First-principles data

r2SCAN+D3(BJ) run on SbAs3O2S4 (space group Cm, no. 8) (remark: doubtful: the cell and its end members may not have kept one structure) finished: mixing energy relative to As2OS2 and Sb2OS2 in the Cmc21 structure = 35.38 meV per atom